[r2SCAN] Ba₃YRu₂O₉ [P-3m1]: theoretical band gap of the insulating spin channel = 2.06 eV